Calculated properties

formula & space group & method & theoretical smallest direct gap [eV] \\
\hline
CsK2Bi & Fm-3m & DD-RSH-CAM & 0.869 \\